Calculated properties

With RPBE//rev-vdW-DF2, we obtain for the reaction ScCp3(g) + 5/2 SiH2Cl2(g) → ScSi(s) + 3 CpH(g) + 3/2 SiHCl3(g) + 1/2 HCl(g) (remark: this method missed its lab check, putting depositions too far uphill) an electronic reaction energy of 1.16 eV, a reaction free energy with each gas at 1 bar (200 °C) of 0.14 eV, a reaction free energy with each gas at 1 bar (300 °C) of -0.08 eV and a reaction free energy with each gas at 1 bar (400 °C) of -0.30 eV.
With rev-vdW-DF2, we obtain for the reaction MoHCp(CO)3* → MoH(CO)3* + (Cp)* on Mo(110) precovered with 11.4 O per nm² (1.75 nm² cell) (remark: this method missed its lab check on clean surfaces' barriers; a bond is so stretched that an adsorbate may be little more than its pieces; it may split as it lands; the layer has a lower arrangement that the search missed; the barrier may be far too high, as the path may not begin at the reactant's lowest pose; the layer rearranges into a higher form than its reference, and a lower one may exist; DFT didn't follow the whole path) an activation barrier from the adsorbed reactant of 4.21 eV.
With RPBE//rev-vdW-DF2, we obtain for Cu(iPr-amd) adsorbed on Al-terminated θ-CuAl2(001) precovered with 1.1 iPr-amd per nm² (1.83 nm² cell, iPr-amd: N,N'-diisopropylacetamidinate) (remark: the same calculation in rev-vdW-DF2 missed its lab check on clean surfaces) an adsorption energy (negative if bound) of -2.18 eV and a change in adsorption energy from the clean surface (positive if weaker) of 0.69 eV.
With DFT (PBEsol), we obtain for the band of the antisymmetric C-H stretch of CH2 bonded to C and Ru (2 modes per cell) at the reacting site after the step O-H* + Ru(EtCp)(dmpd) → O-Ru(dmpd)* + EtCpH (dmpd = 2,4-dimethylpentadienyl) on α-cristobalite SiO2(101) with 4.9 single silanols per nm² (1.6 nm² cell) (remark: such values missed their lab check in r2SCAN+rVV10; the product may have lower forms) a harmonic wavenumber (intensity-weighted mean) of 3070 cm-1.